DFT results

Calculations on CrTa5 [C2/m] (+1% strain applied along the [001] axis) with PET-OMat-S (machine-learned potential) yield a lowest optical phonon at the zone centre (negative if imaginary) of 88.68 cm⁻¹.

Calculations on AlGaSb2 [P21/m] with TPSSh yield a calculated smallest direct gap of 0.770 eV.

Calculations on K2BiO3F [I4mm] with SevenNet-0 (machine-learned potential) yield a volume of 18 Å³/atom.

Calculations on orthorhombic PbCsBr3 (-1.6% strain applied along the [010] axis) with HSE06 yield a calculated smallest direct gap of 3.881 eV.

Calculations on RbScTe2 [P-3m1] with LDA yield a bulk modulus of 35 GPa.

With r2SCAN, we obtain for PbSiC [Imm2] (remark: doubtful: the k-mesh, or the interpolation on it, may be too coarse) a lattice constant a of 3.424 Å and a lattice constant c of 16.95 Å.

Calculations on Pb3SnS4 [C2/m] (+1.5% biaxial strain in the (001) plane) with SevenNet-l3i5 (machine-learned potential) yield an energy relative to the unstrained cell of 3.247 meV/atom and a mean in-plane stress, positive in tension of 1.296 GPa.

With r2SCAN, we obtain for Ag2Pd2MgBa [P-3m1] a density of 7.124 g/cm³, a mean distance to the nearest neighbour of 2.857 Å, a lattice constant a of 4.596 Å, a lattice constant c of 7.521 Å and a mean distance from the Ag site to its 7 nearest neighbours of 2.811 Å.